Simulation summary

the gas-phase reaction HfCp2Cl2 + HOSiH2OSiH2OH → Hf(OSiH2OSiH2OH)Cp2Cl + HCl, second reactant: a molecular model of a pair of neighbouring silanols; surface modeled: silica | transition-state theory with Eckart tunneling on ωB97M-V//ωB97X-D3(BJ) (remark: not checked against measurements; a proton relay through the neighboring OH wasn't searched, and can be far lower; a lower saddle may exist; overstated, as the saddle lies below the reactants) | log10 per-collision reaction probability (HPL, 100 °C): -6.2 | log10 per-collision reaction probability (HPL, 200 °C): -6.6 | log10 per-collision reaction probability (HPL, 300 °C): -6.9 | log10 per-collision reaction probability (HPL, 400 °C): -7.1